Computed values

Crystal; Space group; Method; Remark; Enthalpy of mixing ΔH_mix from the C2/m end members La3BiO3 and La3SbO3 [meV/atom]
La6BiSbO6; Cm, No. 8; TM; doubtful: it includes the strain energy of another functional's geometry; 0.462